Computed values

Formula & Symmetry & Case & Theory & Remark & Transverse orbital magnetoresistance Δρ/ρ (averaged over three axes, with field times mean free path at 100 T nm) [%] & Transverse orbital magnetoresistance Δρ/ρ (averaged over three axes, with field times mean free path at 1000 T nm) [%] & Longitudinal orbital magnetoresistance Δρ/ρ (averaged over three axes, with field times mean free path at 100 T nm) [%] & Longitudinal orbital magnetoresistance Δρ/ρ (averaged over three axes, with field times mean free path at 1000 T nm) [%] \\
\hline
LuRh3B2 & P6/mmm & cell and coordinates from the r²SCAN meta-GGA & LAK + Boltzmann transport with a constant mean free path & not checked against measurements & 1.6 & 48 & 0.78 & 16 \\